Computed values

Task: estimate the PBEsol result for a nickel dopant on a palladium site in BaCa3Pd [Pm-3m, No. 221] (1 in 8).
Answer: electronic density of states near the Fermi level (within about 0.4 eV) 0.896 states/eV per atom

Task: estimate the HSE12s result for an antimony dopant on a niobium site (5-fold site) in BaNb4O6 [Cmmm, No. 65] (1 in 12).
Answer: electronic density of states near the Fermi level (within about 0.4 eV) 0.177 states/eV per atom

Task: estimate the PBEsol result for Zr6ON [P312, No. 149].
Answer: electronic density of states near the Fermi level (within about 0.4 eV) 0.730 states/eV per atom and mixing enthalpy with respect to P-31c Zr3O and P-31c Zr3N -0.952 meV/atom

Q: What does PBEsol give for a neutral missing cobalt atom in Co2PtNi2Al3 [Cmmm, No. 65] (32-atom cell)?
A: The electronic density of states near the Fermi level (within about 0.4 eV) is 0.793 states/eV per atom, the electron spin polarization in an energy window around E_F is -5.49 %, the net spin magnetization integrated over the cell is 1.407 μB and the largest on-site spin moment is 0.483 μB.

Task: estimate the LDA result for Cd substituting for Al (13-fold site) in Co3CuAl4 [P4/mmm] (1 in 16).
Answer: electronic density of states near the Fermi level (within about 0.4 eV) 0.423 states/eV per atom

Q: What does r²SCAN+SOC give for Lu substituting for Ti in Ti2Rh [I4/mmm] (1 in 18)?
A: The electronic density of states near the Fermi level (within about 0.4 eV) is 0.652 states/eV per atom.

Q: What does BLYP give for ScAu4 [I4/m, No. 87]?
A: The electronic density of states near the Fermi level (within about 0.4 eV) is 0.333 states/eV per atom.

Task: estimate the PBEsol result for Fe substituting for Mo in TiTaMoRh [F-43m] (1 in 8).
Answer: electronic density of states near the Fermi level (within about 0.4 eV) 0.642 states/eV per atom and electron spin polarization in an energy window around E_F 6.89 %